Crystal & Space group & System & Functional & Remark & Result \\
\hline
Ga & Cmcm & - & r2SCAN+D3(BJ) & - & density of states within about 0.4 eV of the Fermi level 0.316 states/eV per atom \\
MoWIrPt5 & Cm, #8 & 2/2 superlattice & DFT-PBEsol & - & density of states within about 0.4 eV of the Fermi level 0.805 states/eV per atom \\
SnHgSe & Cmme, #67 & - & SCAN & - & density of states within about 0.4 eV of the Fermi level 0.135 states/eV per atom \\
V$_{3}$Hf & P4/nmm, #129 & - & DFT-HSE06 & - & density of states within about 0.4 eV of the Fermi level 0.969 states/eV per atom \\
VTiN$_{2}$ & R$\bar{3}$m, #166 & 1/1 SL & v2-sregTM & - & density of states within about 0.4 eV of the Fermi level 0.579 states/eV per atom \\
Ni$_{2}$PdCo & R$\bar{3}$m, #166 & - & DFT-HSE06 & doubtful: the cell isn't fully relaxed & density of states within about 0.4 eV of the Fermi level 0.471 states/eV per atom; spin polarisation near the Fermi level -47.47 %; largest spin moment on one atom 1.983 μB \\
YGe$_{2}$ & C2/m, #12 & - & v2-sregTM & - & density of states within about 0.4 eV of the Fermi level 0.435 states/eV per atom \\
TaNi2 & I4/mmm & - & MS2 & - & density of states within about 0.4 eV of the Fermi level 0.486 states/eV per atom \\